DFT results

HfWTi$_{3}$C$_{5}$ in R3m was studied in DFT-HSE06, where its D(E) averaged from about 0.4 eV below to about 0.4 eV above E$_{F}$ equals 0.174 states/eV per atom.